crystal, functional, remark, log10 of the forward rate constant in s⁻¹ at 200 °C, log10 of the forward rate constant in s⁻¹ at 300 °C, log10 of the forward rate constant in s⁻¹ at 400 °C, "lg(k_rev/s⁻¹) at 300 °C, site-normalised, unit coverages", reactive sticking coefficient at 300 °C (log10)
AlH₂(CH₃)* → AlH(CH₃)* + H* on Al/Cu-terminated θ-CuAl₂(101), harmonic transition-state theory on optB88-vdW//rev-vdW-DF2, the same calculation in rev-vdW-DF2 missed its lab check on barriers, 10.9, 11.3, 11.5, 10.1, 0.0